Simulation summary

At the DD-RSH-CAM level, the Ge$_\text{Se}$ defect in Se1 Zn1 shows a nearest-neighbour Ge–Se distance, charge state +4 of 2.54 Å and a displacement of Ge from the lattice site in charge state +4 of 1.98 Å.